Within r²SCAN+rVV10, Cs$_{3}$In$_{2}$Cl$_{9}$ (R$\bar{3}$c) is found to have a quadrupole coupling size (In) of 90.6 MHz and a highest NQR line (In) of 15.1 MHz.
Within r2SCAN meta-GGA, Ca2NiCuAs2 (P-6m2) is found to have a quadrupole coupling size (Cu) of 45.8 MHz and a highest NQR line (Cu) of 22.9 MHz.
CaGeSe$_{2}$ (P2$_{1}$/m) was studied in r²SCAN+rVV10, where its quadrupole coupling size (Ge) equals 28.3 MHz and its highest NQR line (Ge) equals 4.68 MHz.
Within r2SCAN meta-GGA, La$_{2}$Ni$_{4}$AlSi$_{3}$ (P$\bar{4}$m2) is found to have a quadrupole coupling size (Al) of 5.84 MHz and a highest NQR line (Al) of 1.75 MHz.
Ca$_{2}$Pt$_{6}$Ge$_{3}$ (P$\bar{6}$2m) was studied in r2SCAN meta-GGA, where its quadrupole coupling size (Ge) equals 43.0 MHz and its highest NQR line (Ge) equals 6.88 MHz.
Within r²SCAN+U, Rb4CuHg3F12 (I4/mmm) is found to have a quadrupole coupling size (Cu) of 122 MHz and a highest NQR line (Cu) of 60.9 MHz.
Zr$_{6}$ZnIn (P4/mmm) was studied in r2SCAN meta-GGA, where its quadrupole coupling size (In) equals 11.1 MHz and its highest NQR line (In) equals 1.84 MHz.
Within r²SCAN+rVV10, RbNa$_{2}$GaP$_{2}$ (Ibam) is found to have a quadrupole coupling size (Na) of 4.96 MHz, a highest NQR line (Na) of 2.49 MHz, a field gradient Vzz (Ga) of -2.04 ×10²¹ V/m², a field gradient's asymmetry (Ga) of 0.95, a quadrupole coupling size (Ga) of 8.42 MHz and a highest NQR line (Ga) of 4.80 MHz.
NiGeS$_{3}$ (C2/m) was studied in r²SCAN+rVV10, where its quadrupole coupling size (Ge) equals 2.15 MHz and its highest NQR line (Ge) equals 0.358 MHz.
Within r2SCAN meta-GGA, Ti$_{5}$Ge$_{2}$Sb$_{2}$ (Cmce) is found to have a quadrupole coupling size (Sb) of 114 MHz and a highest NQR line (Sb) of 31.7 MHz.
RbCaUCl6 (P-31c) was studied in r²SCAN+U, where its quadrupole coupling size (Ca) equals 0.190 MHz, its highest NQR line (Ca) equals 0.041 MHz, its field gradient Vzz (Cl) equals -2.96 ×10²¹ V/m², its field gradient's asymmetry (Cl) equals 0.48, its quadrupole coupling size (Cl) equals 5.86 MHz and its highest NQR line (Cl) equals 3.04 MHz.
Within r2SCAN meta-GGA, ScAuIn (P$\bar{6}$2c) is found to have a quadrupole coupling size (In) of 156 MHz and a highest NQR line (In) of 24.5 MHz.
Within r2SCAN meta-GGA, TiTaNi (Fmmm) is found to have a quadrupole coupling size (Ta) of 1291 MHz, a highest NQR line (Ta) of 259 MHz, a field gradient Vzz (Ni) of -2.90 ×10²¹ V/m², a field gradient's asymmetry (Ni) of 0.30, a quadrupole coupling size (Ni) of 11.3 MHz and a highest NQR line (Ni) of 5.76 MHz.
SrMnF$_{5}$ (C2/c) was studied in r²SCAN+U, where its quadrupole coupling size (Mn) equals 47.9 MHz and its highest NQR line (Mn) equals 13.6 MHz.
Ta$_{2}$ZnGa$_{2}$Al$_{3}$ (P$\bar{4}$m2) was studied in r2SCAN meta-GGA, where its quadrupole coupling size (Zn) equals 11.3 MHz and its highest NQR line (Zn) equals 3.38 MHz.
Within r2SCAN meta-GGA, Sr$_{2}$PdPt$_{3}$Zn$_{4}$ (P$\bar{4}$m2) is found to have a quadrupole coupling size (Pd) of 151 MHz and a highest NQR line (Pd) of 45.3 MHz.